Calculated properties

InGaZnO4 (R3m) with Ti on 11.1% of the Zn sites (1.4×10²¹ cm⁻³), crystal with Ga and Zn in separate layers, periodic array of neutral dopants, at the undoped r2SCAN lattice, no spin-orbit coupling
functional: TASK on r2SCAN geometries
remark: not checked against measurements
CBM weight on Ti: 0.5 %
conduction band edge spin splitting (minority minus majority): 0.029 eV

titanium-doped P6₃mc ZnO with 2.08% substitution on the zinc sublattice (8.8×10²⁰ dopant atoms/cm³), periodically doped with neutral impurities, r2SCAN cell parameters from before doping, excluding SOC
functional: TASK on r2SCAN geometries
remark: not checked against measurements
CBM weight on Ti: 0.5 %
conduction band edge spin splitting (minority minus majority): 0.006 eV

crystalline InGaZnO4 (R3m) at a substitutional Ti doping level of 1.4×10²¹/cm³ (In-site fraction 11.1%), crystalline, Ga and Zn in distinct layers, ordered neutral dopants, lattice constants fixed at pristine r2SCAN values, SOC neglected
functional: TASK on r2SCAN geometries
remark: not checked against measurements; dopant states pin the Fermi level, so the carrier count is an estimate
CBM weight on Ti: 2.4 %
conduction band edge spin splitting (minority minus majority): 0.038 eV

β-Ga2O3 (C2/m) with 4.17% Ti occupancy of the Ga sublattice (N_Ti = 1.6×10²¹ cm⁻³), charge-neutral periodic doping, site bonded to 6 oxygen atoms, cell fixed to the undoped r2SCAN lattice, dopant site symmetry m, no spin-orbit interaction
functional: DFT-r2SCAN
remark: not checked against measurements; dopant states pin the Fermi level, so the carrier count is an estimate
CBM weight on Ti: 2.6 %
conduction band edge spin splitting (minority minus majority): 0.016 eV